First-principles data

Compound & Symmetry & Method & Result \\
\hline
Be35MoO36 & P3m1 & r2SCAN meta-GGA & calculated density 3.21 g/cm^3; energy of cohesion 6.19 eV atom⁻¹ \\
Mg6Se5S & C2/m & G0W0 with spin-orbit coupling & computed band gap E_g 3.5 eV \\